Q: What does HSE06 give for a complex of substitutional Al on the Hf site and an O vacancy in HfO2 (Pca2_1) (charge 0, spin 1/2, on the O site with 4 Hf at a mean 2.18 Å, about C1 symmetry, nucleus: Hf with 6 O at 2.03 to 2.22 Å, 3.5 Å from the atom with the most spin) (remark: hardly checked against measurements for such a metal; the electron may be partly the host's own; the orbital term is left out, and may be large; the isotropic part lacks core polarization)?
A: The principal ¹⁷⁷Hf hyperfine value (smallest in size) is 94.6 MHz, the principal ¹⁷⁷Hf hyperfine value (middle in size) is 100 MHz and the principal ¹⁷⁷Hf hyperfine value (largest in size) is 132 MHz.